DFT results

Task: estimate the PBEsol+DMFT result for CaCuNiP2 in I-4m2.
Answer: largest long-lived d-shell local moment in the paramagnetic state 0.055 μ_B, largest instantaneous d-shell moment m_inst 0.936 μ_B and quasiparticle mass renormalization 1.145

Task: estimate the vdW-DF2 result for MoTiSiC3 in P3m1.
Answer: formation energy per atom -0.02 eV/atom

Task: estimate the vdW-DF3-opt2 result for MgYCsSe₃ in Cmcm.
Answer: hole effective mass (harmonic mean over directions) 0.552 mₑ

Q: What does r2SCAN meta-GGA give for AlWO₄ in C2/m (+2% biaxial strain in (001), no Poisson relaxation) (remark: doubtful: two programs disagree under PBEsol)?
A: The strain-induced change in total energy is 14.72 meV atom⁻¹.

Task: estimate the BEEF-vdW result for HfNbC in Pmn21.
Answer: formation energy per atom -0.58 eV/atom

Q: What does HSE06 hybrid DFT give for Ni₂TiSi₂ in P4/mbm?
A: The magnetic moment per atom is 0.06 μB per atom.

Task: estimate the GAM result for Hf₃TeSe₅ in P31m (remark: doubtful: it includes the strain energy of another functional's geometry).
Answer: formation energy per atom -0.74 eV/atom

Q: What does GLLB-SC give for AgNCO in P21/m (+2% biaxial strain in the (001) plane)?
A: The calculated E_gap is 4.89 eV.

Task: estimate the MACE-MPA-0 (machine-learned potential) result for Mn₃Be₃Se₄Te₂ in P3m1 (remark: not the ground state).
Answer: elastic stiffness constant C44 9.01 GPa, Voigt-Reuss-Hill Poisson ratio ν_VRH 0.349, longitudinal acoustic velocity (polycrystalline average) 3.708 km/s, transverse sound velocity v_t of the polycrystalline aggregate 1.787 km/s and elastic-constant Debye temperature T_D 212.3 K

Task: estimate the PET-OMat-S (machine-learned potential) result for InPd₂Sr in P6₃/mmc.
Answer: bulk modulus B 44 GPa

Task: estimate the HSE06 hybrid DFT result for RuRh2Pt in I-4m2 (+1.5% uniaxial strain along [001], other dimensions held).
Answer: density of states N(E) averaged over approximately E_F ± 0.2 eV 0.895 states/eV per atom, Fermi velocity averaged over the Fermi surface 5.735 10⁵ m/s, strain-induced change in total energy 4.410 meV atom⁻¹ and uniaxial stress σ (positive in tension) 6.716 GPa

Q: What does GW (G0W0 from r2SCAN) give for Al₃Ga₂P₄As in Imm2 (at 8 GPa)?
A: The calculated min. direct gap is 2.247 eV.